DFT results

formula, case, functional, remark, result
dissociation of adsorbed AlCl into adsorbed Al and Cl on Rh(100), -, harmonic transition-state theory on optB88-vdW//rev-vdW-DF2, the same calculation in rev-vdW-DF2 missed its lab check on barriers, log10 of the forward rate constant in s⁻¹ at 200 °C 4.4; log10 of the forward rate constant in s⁻¹ at 300 °C 5.7; log10 of the forward rate constant in s⁻¹ at 400 °C 6.7; log10 of the reverse reaction rate per site in s⁻¹ at unit coverages and 300 °C 7.7; log10 of the probability of reaction per surface impingement from the gas at 300 °C 0.0
N2H4(ads) → 2 NH2(ads) on Ir(100), -, harmonic transition-state theory on optB88-vdW//rev-vdW-DF2, the same calculation in rev-vdW-DF2 missed its lab check on barriers, log10 of the forward rate constant in s⁻¹ at 200 °C 11.6; log10 of the forward rate constant in s⁻¹ at 300 °C 11.9; log10 of the forward rate constant in s⁻¹ at 400 °C 12.2; log10 of the reverse reaction rate per site in s⁻¹ at unit coverages and 300 °C -6.9; log10 of the probability of reaction per surface impingement from the gas at 300 °C 0.0
reaction Ru(cod)(CO)3* → Ru(cyclo[CCH2CH2CHCHCH2CH2CH])(CO)3* + H* on Ru(0001) precovered with 7.5 O per nm², "1.59 nm² cell, cod: 1,5-cyclooctadiene", harmonic transition-state theory on RPBE//rev-vdW-DF2, "a ligand is bound by another atom than usual; may be too fast, as any rise to the separated fragments isn't counted", log10 of the forward rate constant in s⁻¹ at 200 °C 3.1; log10 of the forward rate constant in s⁻¹ at 300 °C 4.7; log10 of the forward rate constant in s⁻¹ at 400 °C 5.9